Simulation summary

[DFT-PBEsol] Al3GaSb4 [P-43m], -1% biaxial strain in the (001) plane: V/N = 28.8 A^3/atom